Simulation summary

Within LAK on r2SCAN geometries, InGaZnO4 (R3m) with W on 4% of the Zn sites (4.9×10²⁰ cm⁻³) (crystal with Ga and Zn in separate layers, periodic array of neutral dopants, at the undoped r2SCAN lattice, site symmetry 3m, no spin-orbit coupling) (remark: not checked against measurements) is found to have an average energy of the next-to-lowest majority-spin W d band within the conduction band, from the valence band edge of 4.45 eV, a bottom of the second-lowest majority-spin W d level in the conduction band above the valence band edge of 4.41 eV, a highest energy of the second majority-spin W d-like level from the bottom in the conduction band above the top of the valence band of 4.50 eV, a filling of the second-lowest majority-spin W d level in the conduction band of 0.0 % and a fraction on the tungsten atom of the second-lowest majority-spin W d level in the conduction band of 47 %.